Within GGA-PBE, Pb6S3SeTe2 (space group C2/m) (+1% biaxial strain parallel to (100)) is found to have a strain energy E_s of 1.634 meV atom⁻¹ and an average in-plane normal stress (+ tensile, − compressive) of 0.854 GPa.

Sc4GeAlC2 (space group P-6m2) (-3% uniaxial strain parallel to [0001]) was studied in PET-OMat-S (machine-learned potential), where its strain energy E_s equals 8.870 meV atom⁻¹ and its σ (uniaxial, tension positive) equals -5.244 GPa.

Within PET-OMat-S (machine-learned potential), SRO (space group Pnma) (+2.4% biaxial strain parallel to (100)) is found to have a strain energy E_s of 11.47 meV atom⁻¹ and an average in-plane normal stress (+ tensile, − compressive) of 5.918 GPa.

ordered BaZr0.5Ti0.5O3 (space group P4/mmm) (+1.6% uniaxial strain parallel to [110]) was studied in GGA-PBEsol, where its strain energy E_s equals 2.590 meV atom⁻¹ and its σ (uniaxial, tension positive) equals 4.001 GPa.

SnSi4C5 (space group R3m) (-1.5% biaxial strain in the (10-10) plane) was studied in PET-MAD-S 1.6 (machine-learned potential), where its strain energy E_s equals 7.812 meV atom⁻¹ and its average in-plane normal stress (+ tensile, − compressive) equals -7.443 GPa.

Y2OTe2 (space group P-6m2) (-1% uniaxial strain along [0001]) was studied in r²SCAN, where its strain energy E_s equals 1.580 meV atom⁻¹ and its σ (uniaxial, tension positive) equals -1.780 GPa.

SnSi2O6 (space group C222) (+2% uniaxial strain parallel to [010]) was studied in PET-OMat-S (machine-learned potential), where its strain energy E_s equals 1.020 meV atom⁻¹ and its σ (uniaxial, tension positive) equals 1.015 GPa.

Within PET-OMAD-S (machine-learned potential), Pt (space group Fm-3m) (+2.4% biaxial strain in the (111) plane) is found to have a strain energy E_s of 12.46 meV atom⁻¹ and an average in-plane normal stress (+ tensile, − compressive) of 5.548 GPa.